According to r²SCAN, VAsSiO [Pmma] (on the lattice of CrAsSiO) has a net spin moment of 0.43 μB/atom.
In the lab, Co0.5Ni0.5 (alloy, fcc, Fm-3m) shows a saturation moment per atom of 1.173 μB (298 K). At the r²SCAN level, CoNi [No. 129] shows a net spin moment of 1.27 μB/atom.
At the PBEsol level, Co9ZnGa2 [P4/mmm] shows a net spin moment of 1.05 μB/atom.
At the AM05+U level, DyInSe<sub>2</sub> [No. 166] (remark: doubtful: the run may have ended in a false, metastable or unconverged electronic or spin state) shows a net spin moment of 1.18 μB/atom.
According to r²SCAN, CaMnO<sub>2</sub> [No. 123] (remark: not the ground state) has a net spin moment of 0.91 μB/atom.
According to PBEsol+SOC, NdPd2Sn2 [I4/mmm, tetragonal] (-3% uniaxial deformation along [100]) has a net spin moment of 0.72 μB/atom.
At the LDA+U level, FeCoAl<sub>4</sub>O<sub>8</sub> [No. 216] (remark: not the ground state) shows a net spin moment of 0.50 μB/atom.
At the r²SCAN+SOC level, UAl2 [Fd-3m] (+0.8% uniaxial strain along [001]) shows a net spin moment of 0.89 μB/atom.
At the r²SCAN level, PuTl<sub>3</sub> [No. 221] (+3% biaxial strain in the (111) plane) shows a net spin moment of 0.00 μB/atom.
At the r²SCAN level, Ni7Mg [Fm-3m] shows a net spin moment of 0.52 μB/atom.
At the optPBE-vdW level, Fe2Ni9As [P4/mmm] (at 5 GPa) shows a net spin moment of 0.85 μB/atom.
According to PBEsol, Hf2FeCo3 [P63/mmc] has a net spin moment of 0.33 μB/atom.